DFT results

At the r²SCAN level, Ir4MoRh (Cmmm) shows an elastic constant (C44) of 253 GPa, an elastic constant (C55) of 263 GPa and an elastic constant (C66) of 240 GPa.
According to r²SCAN, AsSc2Sn (Cmcm) has an elastic constant (C44) of 29.9 GPa, an elastic constant (C55) of 77.5 GPa and an elastic constant (C66) of 41.4 GPa.
At the r²SCAN level, Ca3LiO6Sb (R-3c) shows an elastic constant (C11) of 167 GPa, an elastic constant (C12) of 83.0 GPa, an elastic constant (C13) of 44.2 GPa, an elastic constant (C33) of 218 GPa, an elastic constant (C44) of 61.7 GPa and an elastic constant (C14) of 2.7 GPa.
According to r²SCAN, Pt3CuAu2 (P-3m1) has an elastic constant (C11) of 329 GPa, an elastic constant (C12) of 165 GPa, an elastic constant (C13) of 160 GPa, an elastic constant (C33) of 283 GPa, an elastic constant (C44) of 31.1 GPa and an elastic constant (C14) of 10.9 GPa.
According to r²SCAN, Cu2LaZn (R-3m) has an elastic constant (C11) of 139 GPa, an elastic constant (C12) of 66.3 GPa, an elastic constant (C13) of 48.0 GPa, an elastic constant (C33) of 101 GPa, an elastic constant (C44) of 22.4 GPa and an elastic constant (C14) of 2.7 GPa.
According to r2SCAN+rVV10, C11H9CuN2O6P (P-1) has an elastic constant (C44) of 14.4 GPa, an elastic constant (C55) of 9.6 GPa, an elastic constant (C66) of 9.8 GPa, an elastic constant (C14) of -2.8 GPa, an elastic constant (C15) of -0.5 GPa and an elastic constant (C16) of -2.3 GPa.
At the r2SCAN+U level, O8SnV3 (Cm) shows an elastic constant (C46) of -8.5 GPa.
At the r2SCAN+rVV10 level, CrPS4 (P-1) shows an elastic constant (C24) of -4.3 GPa, an elastic constant (C25) of 0.6 GPa, an elastic constant (C26) of -1.7 GPa, an elastic constant (C34) of -3.3 GPa, an elastic constant (C35) of -2.0 GPa and an elastic constant (C36) of 0.1 GPa.
At the r2SCAN+rVV10 level, C24H27N3O8SZn (P1) shows an elastic constant (C24) of -13.3 GPa, an elastic constant (C25) of 0.2 GPa, an elastic constant (C26) of -3.4 GPa, an elastic constant (C34) of -22.4 GPa, an elastic constant (C35) of 0.0 GPa and an elastic constant (C36) of -3.7 GPa.
At the r²SCAN level, Sr4Zn (I4/mmm) shows an elastic constant (C11) of 34.0 GPa, an elastic constant (C12) of 3.3 GPa, an elastic constant (C13) of 10.1 GPa, an elastic constant (C33) of 28.2 GPa, an elastic constant (C44) of 10.2 GPa and an elastic constant (C66) of 5.8 GPa.
At the r²SCAN level, LuRhO3 (Pnma) shows an elastic constant (C11) of 404 GPa, an elastic constant (C12) of 165 GPa, an elastic constant (C13) of 205 GPa, an elastic constant (C22) of 288 GPa, an elastic constant (C23) of 124 GPa and an elastic constant (C33) of 287 GPa.
At the r2SCAN+rVV10 level, AsLa3Te2 (C2/m) shows an elastic constant (C11) of 106 GPa, an elastic constant (C12) of 33.1 GPa, an elastic constant (C13) of 49.6 GPa, an elastic constant (C22) of 106 GPa, an elastic constant (C23) of 49.7 GPa and an elastic constant (C33) of 88.9 GPa.
At the r2SCAN+U level, Mg14O16TiV (Pmmm) shows an elastic constant (C11) of 325 GPa, an elastic constant (C12) of 88.5 GPa, an elastic constant (C13) of 92.2 GPa, an elastic constant (C22) of 320 GPa, an elastic constant (C23) of 88.5 GPa and an elastic constant (C33) of 325 GPa.
At the r²SCAN level, Ca4Cu2Mg3 (C2/m) shows an elastic constant (C46) of -2.3 GPa.
At the r²SCAN level, Cu2GaLa2 (Immm) shows an elastic constant (C11) of 107 GPa, an elastic constant (C12) of 53.8 GPa, an elastic constant (C13) of 60.6 GPa, an elastic constant (C22) of 73.7 GPa, an elastic constant (C23) of 51.1 GPa and an elastic constant (C33) of 78.4 GPa.
At the r2SCAN+rVV10 level, AgBaSb (P-6m2) shows an elastic constant (C11) of 104 GPa, an elastic constant (C12) of 39.6 GPa, an elastic constant (C13) of 17.9 GPa, an elastic constant (C33) of 70.2 GPa and an elastic constant (C44) of 21.4 GPa.
According to r²SCAN, Bi3IrO7 (P-1) has an elastic constant (C24) of 12.0 GPa, an elastic constant (C25) of -6.3 GPa, an elastic constant (C26) of -23.9 GPa, an elastic constant (C34) of 24.5 GPa, an elastic constant (C35) of 14.3 GPa and an elastic constant (C36) of -15.3 GPa.
At the r²SCAN level, Ga2Y5 (C2/c) shows an elastic constant (C44) of 36.6 GPa, an elastic constant (C55) of 43.2 GPa, an elastic constant (C66) of 23.2 GPa, an elastic constant (C15) of 2.4 GPa, an elastic constant (C25) of -1.4 GPa and an elastic constant (C35) of 4.2 GPa.
At the r²SCAN level, In5Ni2Sc4 (P2/m) shows an elastic constant (C46) of 1.3 GPa.
At the r²SCAN level, BaMg2O3 (Immm) shows an elastic constant (C11) of 176 GPa, an elastic constant (C12) of 108 GPa, an elastic constant (C13) of 70.0 GPa, an elastic constant (C22) of 217 GPa, an elastic constant (C23) of 49.8 GPa and an elastic constant (C33) of 206 GPa.
According to r²SCAN, Cu3S2Tl (C2/m) has an elastic constant (C46) of 5.5 GPa.
At the r²SCAN level, potassium perbromate (KBrO4) (Pnma) shows an elastic constant (C44) of 7.6 GPa, an elastic constant (C55) of 12.9 GPa and an elastic constant (C66) of 11.6 GPa.
At the r²SCAN level, monoclinic lead(II) chromate shows an elastic constant (C46) of -7.6 GPa.
At the r²SCAN level, CoFe2Pt6 (Fmmm) shows an elastic constant (C11) of 315 GPa, an elastic constant (C12) of 186 GPa, an elastic constant (C13) of 207 GPa, an elastic constant (C22) of 327 GPa, an elastic constant (C23) of 181 GPa and an elastic constant (C33) of 317 GPa.
According to r²SCAN, Al2Pd8Sb (C2/m) has an elastic constant (C11) of 146 GPa, an elastic constant (C12) of 121 GPa, an elastic constant (C13) of 120 GPa, an elastic constant (C22) of 210 GPa, an elastic constant (C23) of 153 GPa and an elastic constant (C33) of 213 GPa.
According to r²SCAN, CuNiSe2 (P-1) has an elastic constant (C44) of 31.6 GPa, an elastic constant (C55) of 34.7 GPa, an elastic constant (C66) of 26.5 GPa, an elastic constant (C14) of 9.5 GPa, an elastic constant (C15) of -2.7 GPa and an elastic constant (C16) of -4.6 GPa.
According to r2SCAN+rVV10, hafnium triselenide (HfSe3) (P21/m) has an elastic constant (C11) of 104 GPa, an elastic constant (C12) of 19.2 GPa, an elastic constant (C13) of 9.4 GPa, an elastic constant (C22) of 141 GPa, an elastic constant (C23) of 16.7 GPa and an elastic constant (C33) of 51.1 GPa.
According to r²SCAN, La3Ag2Ga7 (R-3m) has an elastic constant (C11) of 132 GPa, an elastic constant (C12) of 45.3 GPa, an elastic constant (C13) of 53.9 GPa, an elastic constant (C33) of 135 GPa, an elastic constant (C44) of 45.6 GPa and an elastic constant (C14) of -6.8 GPa.
According to r²SCAN, EuCu2Ge2 (I4/mmm) has an elastic constant (C11) of 171 GPa, an elastic constant (C12) of 27.5 GPa, an elastic constant (C13) of 64.1 GPa, an elastic constant (C33) of 151 GPa, an elastic constant (C44) of 56.3 GPa and an elastic constant (C66) of 40.5 GPa.
According to r²SCAN, Nb2VW8 (C2/m) has an elastic constant (C46) of 1.6 GPa.
At the r²SCAN level, ZrPt2Zn2 (P21/m) shows an elastic constant (C46) of -9.7 GPa.
At the r2SCAN+U level, spinel CrFeO4Zn (Imma) shows an elastic constant (C11) of 309 GPa, an elastic constant (C12) of 112 GPa, an elastic constant (C13) of 152 GPa, an elastic constant (C22) of 319 GPa, an elastic constant (C23) of 151 GPa and an elastic constant (C33) of 263 GPa.